First-principles data

When Pt5AgZn4 [P4/mmm] is calculated with r²SCAN+SOC, the density of states N(E) averaged over approximately E$_F$ ± 0.4 eV is 0.261 states/eV per atom.
When the point defect Fe$_{Ti}$ in NiAs-type STi (substituted fraction x = 1/18) is calculated with DFT-PBEsol, the density of states N(E) averaged over approximately E$_F$ ± 0.4 eV is 0.600 states/eV per atom, the spin polarization around the Fermi energy is -1.54 %, the total spin moment per cell is 2.375 Bohr magnetons and the maximum spin magnetic moment on a single atom is 2.393 Bohr magnetons.
We ran r²SCAN+SOC on Al$_3$C$_9$Ta$_{11}$Ti [Cm] (near configuration) and found that its density of states N(E) averaged over approximately E$_F$ ± 0.4 eV is 0.274 states/eV per atom.
We ran HSE06+D3(BJ) on the point defect Ta$_{i}^{0}$ in PtTaTe$_5$ [P2$_1$/m] (supercell size: 28 atoms) and found that its density of states N(E) averaged over approximately E$_F$ ± 0.4 eV is 0.246 states/eV per atom.
We ran DFT-HSE06 on the point defect Hg$_{Al}$ (site 2 of 6) in Al$_6$CoCu$_2$Ni$_3$ [P4mm] (with 16.7% mercury) and found that its density of states N(E) averaged over approximately E$_F$ ± 0.4 eV is 0.217 states/eV per atom, its spin polarization around the Fermi energy is -5.10 %, its total spin moment per cell is 1.499 Bohr magnetons and its maximum spin magnetic moment on a single atom is 1.318 Bohr magnetons.
When the point defect V$_{Pt}^{0}$ (site 1 of 4) in Pt$_9$YZr$_2$ [P4/mmm] (supercell size: 24 atoms) is calculated with vdW-DF2 (remark: doubtful: the result may owe much to the strain of another method's geometry), the density of states N(E) averaged over approximately E$_F$ ± 0.4 eV is 0.341 states/eV per atom.
We ran DFT-HSE06 on the point defect F$_{C}$ (site 2 of 2) in AlC$_3$Ta$_4$ [P6$_3$/mmc] (with 4.17% fluorine) and found that its density of states N(E) averaged over approximately E$_F$ ± 0.4 eV is 0.251 states/eV per atom.
We ran SCAN+rVV10 on the point defect P$_{S}$ (site 1 of 2) in La$_4$PtS$_2$Se [P2/m] (substituted fraction x = 1/8) and found that its density of states N(E) averaged over approximately E$_F$ ± 0.4 eV is 0.662 states/eV per atom.
We ran DFT-HSE06 on Nb$_3$Ta$_4$V [P4/mmm] and found that its density of states N(E) averaged over approximately E$_F$ ± 0.4 eV is 1.160 states/eV per atom.
We ran SOGGA on the point defect Pb$_{Ti}$ in MAX-phase CGaTi$_2$ (substituted fraction x = 1/16) and found that its density of states N(E) averaged over approximately E$_F$ ± 0.4 eV is 0.364 states/eV per atom.
When the point defect V$_{La}^{0}$ in CaLa$_2$Mg$_5$ [C2/m] (supercell size: 32 atoms) is calculated with DFT-PBEsol, the density of states N(E) averaged over approximately E$_F$ ± 0.4 eV is 0.869 states/eV per atom.
When FeGaMo [P$\bar{6}$2m] is calculated with r²SCAN+SOC (remark: doubtful: the average over energy may be far from the value at the Fermi level itself, and can even change the other way), the density of states N(E) averaged over approximately E$_F$ ± 0.4 eV is 0.525 states/eV per atom.